Formula	Symmetry	System	Theory	Remark	Formation energy with Fermi level in mid gap [eV]
Y<sub>2</sub>ScN<sub>3</sub>	P-3m1	Zr at the Sc position (Zr<sub>Sc</sub>), in the growth that favours it most	r2SCAN with HSE06 band edges	further charges may be stable; Its formation energy is below zero at every Fermi level, so either the crystal takes up this defect in bulk, or a competing phase that would limit it isn't listed	-1.12
beta-Si<sub>3</sub>N<sub>4</sub>	-	Al at the Si position (Al<sub>Si</sub>), in the growth that favours it most	r2SCAN with HSE06 band edges	-	-0.02
antiperovskite Mg<sub>3</sub>BiN	-	Mg vacancy (V<sub>Mg</sub>), in the growth that favours it most	r2SCAN with HSE06 band edges	-	1.34
Nb9O21(PO4)	I-4	interstitial Li, in the growth that favours it most	r2SCAN with HSE06 band edges	further charges may be stable; By its imaginary polar vibration the perfect crystal would distort at 0 K, and these numbers are for the undistorted form	-1.19